Computed values

formula	space group	case	method	remark	lowest optical phonon at the zone centre (negative if imaginary) [cm⁻¹]
Ni4MnGe3	Im-3m	-	HSE06	not the ground state	61.05
cubic PdAl	P213, cubic	+2% biaxial strain in the (001) plane, other dimensions held	r2SCAN	-	117.0
K2AlH5	P4/mmm	-	PBEsol+D3(BJ)	-	106.9
cubic Sr2LaFeO6	Fm-3m, cubic	on the lattice of Ba2LaFeO6	r2SCAN	doubtful: two programs disagree under PBEsol	-145.1
rhombohedral CdAl2S4	R-3m, rhombohedral	on the lattice of MgAl2S4	vdW-DF3-opt2	-	42.34
PbNbP2O8	C2/m	on the lattice of BaNbP2O8	r2SCAN	-	-57.99
rhombohedral Cd2Hg2SeTe3	R3m, rhombohedral	-	Stillinger-Weber (force field)	-	30.03
tetragonal Cd4ZnSeTe4	I-4m2, tetragonal	-	Stillinger-Weber (force field)	-	40.40
cubic Sr2RuGaO6	Fm-3m, cubic	-	PBEsol	not the ground state	-133.3
C15b Laves phase CaMgNi4	-	-	PET-OMat-S (machine-learned potential)	-	142.4
cubic TiWNiAl	F-43m, cubic	-	HSE06	-	178.3
CsCl-type NiAl	-	+2% uniaxial strain along [110]	r2SCAN	-	290.1